DFT results

compound  symmetry  observed  theory  remark  formation energy [eV/atom]
tetragonal RbNaCdSnS₄  I-4, No. 82  -  DFT-HSE06  -  -0.94
AgInC4N4  P-43m  -  PET-OMat-S (machine-learned potential)  -  0.39
triclinic Ba₄Ca₄Ga₃Sn  P1, No. 1  -  DFT-r2SCAN  -  -0.38
orthorhombic Mg₅TiSn₂  C222, No. 21  -  DFT-r2SCAN  -  -0.10
La2GaSn  Amm2  -  MS-PBEl  doubtful: it includes the strain energy of another functional's geometry  -0.78
AlGa2Ge  P4/mmm  -  WC  -  0.08
orthorhombic Cd₂GaPN₄  Pmn2₁, No. 31  -  DFT-r2SCAN  -  -0.31
CaZn2  Imma  formation enthalpy -22.5 kcal/mol (298 K)  OFR2  doubtful: it includes the strain energy of another functional's geometry  -0.30
trigonal CsKPdC₂  P3m1, No. 156  -  DFT-r2SCAN  -  -0.08
monoclinic Sr₆S₅Se  C2/m, No. 12  -  PET-MAD-S 1.6 (machine-learned potential)  -  -2.49
tetragonal SrAg₄  I4/mmm, No. 139  -  WC  doubtful: it includes the strain energy of another functional's geometry  -0.11
rhombohedral LiTaSe₃  R3c, No. 161  -  MACE-MPA-0 (machine-learned potential)  -  -0.73
tetragonal Ir₄CuAl₃  P4/mmm, No. 123  -  optB86b-vdW  -  -0.68
orthorhombic La₂Au₂Zn₄InGa  C222, No. 21  -  DFT-PBEsol  -  -0.48
rhombohedral Sb₃Se₂  R-3m, No. 166  -  DFT (LDA)  -  -0.12
trigonal RhAuSn₂  P-3m1, No. 164  -  DFT-r2SCAN  -  -0.34
triclinic Ag₈TeSe₃  P1, No. 1  -  DFT-PBEsol  -  -0.04
monoclinic Ga₃BNSb₃  Cm, No. 8  -  DFT-PBEsol  -  0.15
pyrite-type ZnSe2  Pa-3  -  SCAN+rVV10  -  -0.39
tetragonal SiSe₂  I-42d, No. 122  SiSe2 (phase not stated): formation enthalpy -177.6 kJ/mol, or -0.6136 eV/atom (single crystal, 298.15 K, fluorine combustion calorimetry)  PET-OMat-S (machine-learned potential)  doubtful: it includes the strain energy of another functional's geometry  -0.41
cubic Co₄N  Pm-3m, No. 221  -  SevenNet-l3i5 (machine-learned potential)  -  0.03
V2CGe  R3m  -  DFT-PBEsol  -  -0.56
rhombohedral CdHg₃ZnTe₅  R3m, No. 160  -  AM05  -  -0.26
rhombohedral Mo₃N₂  R-3m, No. 166  -  DFT-PBEsol  -  -0.51